{"compound": "pristine MgO(100)", "system": "surface Mg atom (bonded to 5 O, and to O of the adsorbate; 0.1 Å above the adsorbate-free surface's top heavy atom; one of 4 alike) beside intact adsorbed Ti(OiPr)4, areal coverage of 0.57 per square nanometer", "method": "r2SCAN ΔSCF on r2SCAN+rVV10 geometries", "remark": "its lab check passed, but had no case like this; its calibration, in a metal, may not carry over", "core-level Mg 2p3/2 binding energy (from the vacuum level of the adsorbate-free surface, calibrated to one measured line) [eV]": 53.75}